Calculated properties

| crystal | case | method | remark | result |
|---|---|---|---|---|
| MoOCl4 on the hydroxylated (0001) face of alpha-phase Al2O3 bearing 15.3 bridging OH nm⁻² | intact molecule, surface coverage 0.73 nm^-2 | r²SCAN+rVV10 | not checked against measurements; a bond of the surface opens | ΔE_ads (negative means binding) -0.92 eV |
| hydroxylated (001) surface of monoclinic HfO2 with 7.6 bridging OH groups per nm² | band of the bend of OH bonded to two Hf (the 2nd highest in wavenumber of 3 such; one mode per cell) at the reacting site before the step O-H* + SiMe3(NMe2) → O-SiMe3* + HNMe2, lateral cell size 1.1 nm² | GGA-PBEsol | such values missed their lab check in r2SCAN+rVV10 | harmonic wavenumber 653 1/cm |
| SiH3SiH(a) → SiH3(a) + SiH(a) on the (110) face of CsCl-prototype RuSi terminated by both Ru and Si | - | r²SCAN+rVV10//rev-vdW-DF2 | not checked against measurements; a bond is so stretched that an adsorbate may be little more than its pieces | ΔrE for separately adsorbed species 0.17 eV |
| MoOCl4 on Mo(321) | - | RPBE//rev-vdW-DF2 | the same calculation in rev-vdW-DF2 missed its lab check | binding energy to the surface (negative if bound) -4.65 eV; formation energy referenced to solid Mo and gas-phase HCl, H2O and H2 -5.33 eV |
| a free-standing (111) film of 5 cation layers cut from polar orthorhombic (Pca21) Hf0.5Zr0.5O2 | polar axis c, Hf and Zr in alternate planes, with 1 × (O²⁻ added on the positive face and O²⁻ taken off on the negative face) per 45 Å² cell | r²SCAN+rVV10 | not checked against measurements; it may have no barrier to the lower form; only metastable | ⟨M–O⟩ bond length of 2-coordinated O at the negative polar (P⁻) termination 2.00 angstrom; average net Bader charge of O with 2 cation neighbors at the P− surface -1.31 e; ⟨M–O⟩ bond length of 3-coordinated O at the negative polar (P⁻) termination 2.19 angstrom; average net Bader charge of O with 3 cation neighbors at the P− surface -1.35 e; ⟨M–O⟩ bond length of 4-coordinated O at the negative polar (P⁻) termination 2.19 angstrom; average net Bader charge of O with 4 cation neighbors at the P− surface -1.36 e |
| an O vacancy with added N near the interface of amorphous HfO2 on amorphous InGaZn4O7 | 0.9 Å into the amorphous InGaZn4O7 from interface 2 | HSE | one site in one model; this method missed its lab check | Fermi contact coupling of 14N at the atom carrying the most spin, charge state +2 40.9 MHz |
| wurtzite AlN co-doped with Be (8.33% of cation sites) and Zr (8.33% of cation sites) | stress-free, Al40Be4Zr4N48 SQS supercell, one configuration, monodomain | r²SCAN | not checked against measurements | elastic stiffness coefficient c11 (Voigt notation) 363 GPa; elastic stiffness coefficient c12 (Voigt notation) 138 GPa; elastic stiffness coefficient c13 (Voigt notation) 117 GPa; elastic stiffness coefficient c33 (Voigt notation) 310 GPa; elastic stiffness coefficient c44 (Voigt notation) 110 GPa |
| cleavage of hydrogen from surface-bound SiH2CH3, with SiHCH3 and H both staying adsorbed, on tetragonal MoSi2(112) terminated by silicon | - | optB88-vdW//rev-vdW-DF2 | the same calculation in rev-vdW-DF2 missed its lab check; the saddle has no imaginary mode on a rigid slab | activation barrier relative to the adsorbed reactant 0.38 eV |
| amorphous InGaZnO_x (In/Ga/Zn molar ratio 4/1/1) | O atom (bonded to 3 In; 3.26 Å from the defect) at an O vacancy holding one H (charge +1; as H on metal; the missing O was bonded to 3 In and 1 Zn; nearest metals In at 2.0 Å, In at 2.2 Å, Zn at 2.3 Å, In at 2.4 Å and Zn at 3.2 Å) | r²SCAN | not checked against measurements; a learned potential made the glass; without the cell's charged background, about 0.2 eV higher per unit of positive charge; with the core hole its sign may differ | initial-state O 1s core-level binding energy shift relative to the O average in the defect-free film -0.30 eV; initial-state contribution to the O 1s binding energy shift, referenced to the same atom with no defect present 0.06 eV |
| gaseous LaCp3 | name: tris(cyclopentadienyl)lanthanum | B2GP-PLYP-D3(BJ)//ωB97X-D3(BJ) | not checked against measurements | ionisation energy (vertical) 7.33 eV; adiabatic ionization energy 7.40 eV; vertical electron affinity EA_v 0.28 eV; electron affinity (adiabatic) 0.49 eV; vertical detachment energy (VDE) of the anion 0.42 eV |
| the aqueous cleavage of the Nb-N bond of NbO(OH)2-NHNbO(OH)2 (a cluster model of the oxidised surface of a nitride of Nb) by H2O2 (keeping its O-O bond) | 3 further explicit waters, etchant at 1 mol/L, a path on which the metal first binds the new group | LC-ωPBE-D3(BJ)/SMD//B3LYP-D4 | this method missed its lab check; the change with temperature is unreliable; rough, as its top isn't a saddle; the metal has fewer neighbors than in many solids, so may react far more easily than its film; the metal may hold too few waters; ωB97M-V's barriers on metals are below measured ones; forms with a further bridge, which can be much lower, were left out | log₁₀(k_TST/s⁻¹) per bond (80 °C, [etchant] = 1 M) 7.2 |
| Zn-Ta co-doped h-BN-like AlN (4.17% Zn, 2.08% Ta of cation sites), constrained to be planar | 0 GPa, Al45Zn2TaN48 quasirandom supercell, single configuration | GGA-PBEsol | not checked against measurements | unit-cell parameter a 3.312 angstrom; cell parameter c 4.181 angstrom |
| wurtzite AlN co-doped with Zn (16.7% of cation sites) and Hf (16.7% of cation sites) | stress-free, Al32Zn8Hf8N48 SQS supercell, one configuration, monodomain | r²SCAN+rVV10 | - | piezoelectric tensor component e33 at fixed internal coordinates -0.59 C/m²; internal-strain contribution to the piezoelectric constant e33 2.70 C/m²; C33 at fixed internal atomic coordinates 417 GPa |
| gas-phase reaction BH2Ph → BH + C6H6 | - | r²SCAN-D4//PBE0-D3(BJ) | not checked against measurements; the program warned about an electronic state | reaction enthalpy at 298 K 401.5 kJ mol⁻¹ |
| AlN(0001) (3 NH2 + 1 NH3 on every four surface Al atoms) with the surface product of N-H* + MoO2Cl2 → N-MoO2Cl* + HCl | H2 adsorbed, lateral cell area: 1.00 nm² | transition-state theory on HSE06-D3(BJ)//r²SCAN+rVV10 | not checked against measurements; the polar slab has an unscreened field; the precursor's own reaction is doubtful; the reference surface relaxed to a lower form | activation energy for molecular desorption from the Arrhenius equation at 250 °C 0.02 eV; log10 of the rate constant for non-dissociative desorption in s⁻¹ at 150 °C 12.4; log10 of the rate constant for non-dissociative desorption in s⁻¹ at 250 °C 12.4; log10 of the rate constant for non-dissociative desorption in s⁻¹ at 350 °C 12.4; log10 of the rate constant for non-dissociative desorption in s⁻¹ at 450 °C 12.4 |
| amorphous In-Ga-Zn oxide (In:Ga:Zn = 1:2:1) | Zn atom (bonded to 3 O; to 4 O without the defect; 1.56 Å from the defect) at an O vacancy (charge 0; the missing O was bonded to 1 Ga and 3 Zn; nearest metals Zn at 1.5 Å, Zn at 1.6 Å, Zn at 1.6 Å, Ga at 2.7 Å and In at 3.5 Å) | r²SCAN | such values missed their lab check; a learned potential made the glass | ⁶⁷Zn quadrupolar coupling constant C_Q 23.3 MHz; ηQ 0.22 |